DFT results

crystal & symmetry & method & result \\
\hline
Eu3(BO3)2F3 & C2/c, No. 15 & r2SCAN shifted to the HSE06 gap & refractive index in the long-wavelength limit 1.93; clamped-ion dielectric permittivity ε(∞) 3.73; n at 589 nm 2.08; long-wavelength birefringence 0.221; 589 nm birefringence 0.349; Abbe number V_d 5.0 \\
SrMgNi & Immm, No. 71 & DFT-r2SCAN & L* value 82; CIELAB a* -1; CIE 1976 b* coordinate 3; C* value in CIELAB color space 3 \\
KAcCu2H6 & C2/c & DFT-r2SCAN & E_f -0.32 eV atom⁻¹ \\
In7Sb & Fm-3m, No. 225 & DFT-r2SCAN & density of states at the Fermi energy 0.41 per eV per atom \\
La2Rh3PdSn4 & P-4m2, No. 115 & DFT-r2SCAN & average Bader charge of La 1.61 e; average Bader charge of Rh -1.07 e; average Bader charge of Pd -0.76 e; average Bader charge of Sn 0.19 e \\
NiIrSe4 & C2/m, No. 12 & r2SCAN+rVV10 & reflectivity (450 nm) 43 %; reflectivity (550 nm) 46 %; reflectivity (633 nm) 53 %; reflectivity (650 nm) 55 % \\
La3SnO & Imm2 & r2SCAN+rVV10 & bulk modulus −V(∂P/∂V) 54.6 GPa \\
Y2ScInC & P4/mmm, No. 123 & DFT-r2SCAN & optical absorption per unit volume of a small spherical particle in water between 400 and 700 nm 13 μm²/μm³; optical absorption per unit volume of a small spherical particle in water between 700 and 1350 nm 4.2 μm²/μm³ \\